Simulation summary

formula, space group, method, formation energy [eV/atom]
C11H11CdN3O8, P-1, r²SCAN+rVV10, -0.49